When LuBiO4 (C2/c) is calculated with PBEsol, the formation enthalpy is -2.1 eV atom⁻¹.

When Pd6CuNiZn4 (I4/mmm) is calculated with OFR2 (remark: doubtful: it includes the strain energy of another functional's geometry), the formation enthalpy is -0.4 eV atom⁻¹.

When Mo2BGe (P6_3/mmc) is calculated with rev-vdW-DF2 (remark: doubtful: it includes the strain energy of another functional's geometry), the formation enthalpy is -0.3 eV atom⁻¹.

When MgCuP (P4/nmm) is calculated with HSE06 (remark: doubtful: it includes the strain energy of another functional's geometry), the formation enthalpy is -0.5 eV atom⁻¹.